Simulation summary

| Compound | Space group | Case | Theory | Remark | Result |
|---|---|---|---|---|---|
| OH-covered β-Ga2O3(010) with 5.8 terminal OH nm⁻² and 5.8 bridging OH nm⁻² | - | band of the bend of OH bonded to Ga (the 2nd highest in wavenumber of 4 such; 2 modes per cell), 1.4 nm² per periodic cell | GGA-PBEsol | not checked against measurements | infrared intensity (per cell, field normal to the surface) 88 km/mol |
| RhH(CO)⁻(g) → Rh(CO)⁻(g) + H(g) | - | - | ωB97M-V//ωB97X-D3(BJ) | not checked against measurements; unsure, as CCSD(T) disagrees | dissociation energy at 0 K 3.05 eV |
| Si2N2O (amorphous) | - | one H2O molecule, bottleneck of one cell, ring = 7 Si + 6 N + 1 O, d(bottleneck center–nearest atom) = 0.96 Å in the unperturbed host, guest–host d_min = 1.38 Å for H···O | r²SCAN on r²SCAN+rVV10 geometries | not checked against measurements; a learned potential made the glass; for the intact gas, which may also react with the glass | barrier to permeation (highest point of the easiest path through the glass, relative to the free gas) 2.96 eV; barrier to diffusion (highest point of the easiest path through the glass, relative to the lowest site) 3.14 eV |
| interstitial Al atom in porous organosilicate glass (SiCOH) with two methyls per three Si atoms | - | q = 0, mean over supercells | r²SCAN | the glass is a bond-switching model | Bader charge of Al (at the transition state of migration) 1.12 e; net spin moment (at the transition state of migration) 1 μB; distance from Al to its nearest atom (at the transition state of migration) 1.84 Å; strain energy of the glass (at the transition state of migration) 4.85 eV |
| CH3/Ir(111) | - | - | RPBE//rev-vdW-DF2 | the same calculation in rev-vdW-DF2 missed its lab check on binding energies | harmonic free energy of adsorption at 10 Pa (200 °C) -0.50 eV; harmonic free energy of adsorption at 10 Pa (300 °C) -0.27 eV; harmonic free energy of adsorption at 10 Pa (400 °C) -0.05 eV |
| HfZrO4 | Pc | Mn migration by the interstitial mechanism, an ordered alloy, path: the lowest for long-range travel along one line, charge +3 | HSE | a rival form or path lies close; not checked against measurements | migration volume (positive if pressure raises the barrier) 2.8 Å³ |
| reaction Al(N(CH3)2)(CH3)2* → Al(CH3)2* + N(CH3)2* on Al/Sc-terminated Al3Sc(111) | - | - | optB88-vdW//rev-vdW-DF2 | the same calculation in rev-vdW-DF2 missed its lab check | activation barrier from the adsorbed reactant 0.66 eV; energy of the transition state relative to the gas-phase reactant -1.05 eV |
| isolated He⁰–Se⁰ atom pair | - | lowest electronic state found, classical scattering, repulsive part of the potential, He projectile on a stationary Se target, lab-frame energy | scalar-relativistic r²SCAN | not checked against measurements | nuclear stopping cross section (at 105 eV) 13.2 eV Å²; nuclear stopping cross section (at 315 eV) 19.6 eV Å²; nuclear stopping cross section (at 1051 eV) 24.4 eV Å²; nuclear stopping cross section (at 3152 eV) 26.4 eV Å² |